Computed values

When HgZr(AsO4)2 (C2/m) is calculated with Boltzmann equation in PBEsol, the average lattice thermal conductivity at 300 K (PBEsol) is 2.03 W m⁻¹ K⁻¹. When Sr2CoTaO6 (Fm-3m) is calculated with Boltzmann equation in PBEsol, the average lattice thermal conductivity at 300 K (PBEsol) is 5.55 W m⁻¹ K⁻¹.